The etch step (*Si)2(*SiI)SiI + I(g) → Si-I-Si, with the radical bridging the two atoms whose bond has parted (I• breaking the Si-Si back bond) on (2×1)-reconstructed Si(100) carrying one I on every dimer atom (1.18 nm² surface cell) was studied in rev-vdW-DF2//r²SCAN+rVV10 (remark: r2SCAN+rVV10 missed its lab check on barriers; a higher saddle may lie on the way; a lower path may exist; includes the strain of a crowded layer; its electronic state is in doubt; semilocal DFT tends to lower or remove radicals' barriers; the saddle may be that of another motion; without the halogen atom's spin-orbit coupling), where its transition-state energy (relative to the separated reactants) equals 0.71 eV. A periodically ordered alloy containing 1 Zr_Mo per 16 Mo lattice sites in molybdenum (space group Im-3m) (uncharged Mo15Zr ordered cell, symmetry Pm-3m, pulled along [100] under uniaxial stress) was studied in DFT-r2SCAN, where its distance between the Mo-Mo neighbours that the load stretches most (at 11.2% tensile strain) equals 3.646 Å, its distance between the Mo-Mo neighbours that the load stretches most (at 12.5% tensile strain) equals 3.709 Å, its distance between the Mo-Mo neighbours that the load stretches most (at 15% tensile strain) equals 3.847 Å and its distance between the Mo-Mo neighbours that the load stretches most (at 17.5% tensile strain) equals 3.985 Å. Within rev-vdW-DF2, In on P's site in free-standing monolayer phosphorene is found to have a most stable charge with Fermi level in mid gap of 0.00 e. Within harmonic transition-state theory on RPBE//rev-vdW-DF2, Al(N(CH3)2)F* → AlF* + N(CH3)2* on the Al-terminated D0_23-ZrAl3(110) surface is found to have a log10 of the forward rate constant in s⁻¹ (200 °C) of 5.3, a log10 of the forward rate constant in s⁻¹ (300 °C) of 6.8, a log10 of the forward rate constant in s⁻¹ (400 °C) of 7.8 and a log10 of the backward rate constant in s⁻¹ (300 °C, per site at unit coverages) of 7.1. the oxidative attack of Br2 on the In–Sb bond of the InCl2(H2O)–SbH2 cluster model of InSb in water (3 additional explicit water molecules, 1 M etchant, stepwise oxidation) was studied in PBE0-D3(BJ)/SMD//B3LYP-D4 (remark: this method missed its lab check; the vibrations don't confirm a saddle; includes the metal's uptake of water; the metal may hold too few waters), where its Gibbs energy of the second transition state relative to the separated reactants (In-Sb breaks, 25 °C) equals -153.0 kJ/mol. Within DFT-r2SCAN, an O atom (bonded to 4 Zn at 1.90 to 2.07 Å) in amorphous Ga-Zn oxide (Ga:Zn = 1:2) (defect-free, quenched sample 6) (remark: such values missed their lab check; a learned potential made the glass) is found to have a quadrupole coupling C_Q of ¹⁷O of 1.51 MHz and a field-gradient asymmetry η of 0.53. One impact of a neutral 25 eV Ar atom on initially bare monoclinic HfO2(-111), after adding 10.7 HCl per nm² (incident along the normal, on a line that passes 1.65 Å from Cl 1.4 Å below the top and 0.67 Å from H 4.0 Å below the top, slab at 0 K, at the moment of the greatest force on the projectile) was studied in DFT-r2SCAN (remark: not checked against measurements; one trajectory, not a mean), where its potential energy (relative to the slab at rest and the projectile far away) equals 9.95 eV. Within DFT-r2SCAN, a Ga atom (with a share of the trapped electrons; neighbours O at 1.94, 1.95, 1.99 and 2.14 Å; nearest metal Ga at 2.44 Å; 1.71 Å from the defect) at an O vacancy with one H 3.0 Å away (charge -1; as H on metal; the missing O was bonded to 3 Ga; the metals nearest to the vacant site are Ga at 1.4 Å, Ga at 1.7 Å, Ga at 2.2 Å, Ga at 3.5 Å and Ga at 3.5 Å) in amorphous In-Ga mixed oxide with a molar In-to-Ga ratio of 1:5 (remark: a learned potential made the glass; metals trap two of the electrons, and in HSE06 such forms are almost never as stable as charge +1; includes a lasting rearrangement of the glass) is found to have a gain of s electrons in the atom's sphere (relative to the same atom without the defect) of 0.07. Within r²SCAN-D4//ωB97X-D3(BJ), CoCl2 + SiCl3 → CoCl + SiCl4 (abstraction, gas phase) (remark: the same calculation in ωB97M-V missed its lab check on activation energies; the saddle lies below the separated products) is found to have an activation enthalpy at 298 K (from separated reactants, triplet path) of -133.2 kJ/mol. Within HSE06 on r²SCAN geometries, a Zn atom (bonded to 4 O and 1 H; to 4 O without the defect; 1.81 Å from the defect) at interstitial H (charge -1; as H on metal; nearest metals Zn at 1.6 Å, Zn at 1.8 Å, Zn at 2.2 Å, Zn at 3.3 Å and Zn at 3.3 Å) in amorphous In-Zn oxide (In:Zn = 1:5) (remark: such values missed their lab check; a learned potential made the glass; usually not the lowest form at this charge; includes a lasting rearrangement of the glass) is found to have a quadrupole coupling C_Q of ⁶⁷Zn of 19.7 MHz. The band of the rock of CH3 bonded to Al (5 modes per cell) at the reacting site after the step O-SiMe3* + Al2Me6 → O-Al2Me5* + SiMe4 (earlier: SiMe3(NMe2) binds at O-H and loses NMe2 as HNMe2) on α-cristobalite SiO2(101) with 4.9 single silanols per nm² (1.6 nm² cell) was studied in r²SCAN+rVV10 (remark: such values missed their lab check in r2SCAN+rVV10; the product may have lower forms; less sure, as it couples to atoms that were held), where its harmonic wavenumber of the band's lowest mode equals 570 cm-1, its harmonic wavenumber of the band's highest mode equals 633 cm-1, its harmonic wavenumber (as seen by a field normal to the surface) equals 614 cm-1 and its harmonic wavenumber (as seen by a field parallel to the surface) equals 619 cm-1. Within DFT-r2SCAN, an In atom (bonded to 5 O; 3.99 Å from the defect) at interstitial H (charge -1; as H on metal; nearest metals In at 2.0 Å, In at 2.1 Å, In at 2.1 Å, In at 2.4 Å and In at 4.0 Å) in amorphous In-Ga mixed oxide with a molar In-to-Ga ratio of 3:1 (remark: not checked against measurements; a learned potential made the glass; usually not the lowest form at this charge; without the cell's charged background, about 0.2 eV higher per unit of positive charge; with the core hole its sign may differ) is found to have an initial-state In 1s binding-energy shift (relative to its element's mean in the defect-free film) of -0.39 eV and an initial-state In 1s binding-energy shift (relative to the same atom without the defect) of -0.13 eV.